First-principles data

Task: estimate the transition-state theory on RPBE//r²SCAN+rVV10 result for the etch step (*Si)SiCl3 → *SiCl + SiCl2(g) (SiCl2 leaving; once the site has reacted with 2 Cl2) on Si0.5Ge0.5(100)(2×1) with one Cl per dimer atom (lateral cell area of 1.22 nm²) (remark: r2SCAN+rVV10 missed its lab check on barriers; includes the strain of a crowded layer; one random arrangement of the alloy; the products lie above the transition state).
Answer: decimal logarithm of the rate constant for surmounting the barrier (s⁻¹) at T = 25 °C 4.6, decimal logarithm of the rate constant for surmounting the barrier (s⁻¹) at T = 250 °C 8.3 and decimal logarithm of the rate constant for surmounting the barrier (s⁻¹) at T = 600 °C 10.3

Task: estimate the transition-state theory on r²SCAN+rVV10 result for the reaction Si-H* + MoO2Cl2 → Si-MoO2Cl* + HCl (ligand exchange on a hydrogen-ended surface) on Si(100)-(2×1), with one H on each dimer atom (1.18 nm² cell) (remark: not checked against measurements).
Answer: log k (base 10, s⁻¹) referenced to the adsorbed state, T = 300 °C 1.9 and log k (base 10, s⁻¹) referenced to the adsorbed state, T = 400 °C 3.5

Task: estimate the transition-state theory on rev-vdW-DF2//r²SCAN+rVV10 result for the reaction O-Hf(C5H5)(NMe2)2* + H2O → O-Hf(NMe2)2(OH)* + CpH (co-reactant's ligand exchange; following O-H* + HfCp(NMe2)3 → O-Hf(C5H5)(NMe2)2* + HNMe2; the grafted Hf is bonded to one O of the surface) on silanol-terminated SiO2(101) in the α-cristobalite structure, αOH = 4.9 OH/nm² (single silanols only) (1.63 nm² slab cell) (remark: r2SCAN+rVV10 missed its lab check on barriers; a higher saddle may lie on the way).
Answer: log k (base 10, s⁻¹) referenced to the adsorbed state, T = 300 °C 5.7 and log k (base 10, s⁻¹) referenced to the adsorbed state, T = 400 °C 6.8